{"formula": "CdZnO2", "sg": "R3m", "case": "+1% biaxial strain in the (11-20) plane", "xc": "DFT (PBE)", "calculated band gap [eV]": 0.00}